Computed values

The etch step (*O)Si(OH)3 + HF(g) → *OH + SiF(OH)3(g) (HF breaking the last Si-O back bond; once the site has reacted with 2 H2O) on amorphous SiO₂ with a surface OH density of 4.1 nm⁻² (reacting Si initially has O nearest neighbors at 1.61, 1.61, 1.63 and 1.65 Å and loses its bond to the one at 1.63 Å, 1.45 nm² cell) was studied in r2SCAN+rVV10 (remark: this method missed its lab check on barriers; one patch of a glass that a learned potential made; one site of one small amorphous model; the surface is metastable, as it has a lower form), where its Ea (from the adsorbed state) equals 1.41 eV, its transition-state energy minus the sum of the isolated reactant energies equals 0.70 eV and its reverse barrier height measured from the adsorbed product state equals 1.54 eV.